First-principles data

According to DFT (LDA), a 2D sheet of PtTe (bilayer, parallel stacking, Te over Te) has a density of electronic states g(E) within roughly 0.2 eV on either side of the Fermi level of 0.554 states/eV per atom and a binding energy per unit area between the two layers of 0.382 J m-2.